{"compound": "gaseous 1-C4F8", "system": "name: octafluoro-1-butene", "method": "G0W0@ωB97X-D3(BJ)//ωB97X-D3(BJ)", "remark": "not checked against measurements", "binding energy of occupied level 18 (counted from the highest, with levels of like energy grouped) [eV]": 27.3, "binding energy of occupied level 19 (counted from the highest, with levels of like energy grouped) [eV]": 39.1, "binding energy of occupied level 20 (counted from the highest, with levels of like energy grouped) [eV]": 39.5, "binding energy of occupied level 22 (counted from the highest, with levels of like energy grouped) [eV]": 40.5}